First-principles data

Li2SrSe2 (lithium strontium selenide) in P-3m1 by PET-OMat-S (machine-learned potential) → elastic modulus C44 27.48 GPa, ν_H 0.214, speed of sound (longitudinal, polycrystalline) 4.405 km s⁻¹, transverse sound velocity v_t of the polycrystalline aggregate 2.656 km s⁻¹, elastic Debye temperature θ_D 305.5 K
Mn7Ir intermetallic in I4/mmm by SevenNet-0 (machine-learned potential) → elastic modulus C44 143.3 GPa, ν_H 0.433, speed of sound (longitudinal, polycrystalline) 6.876 km s⁻¹, transverse sound velocity v_t of the polycrystalline aggregate 2.360 km s⁻¹, elastic Debye temperature θ_D 359.7 K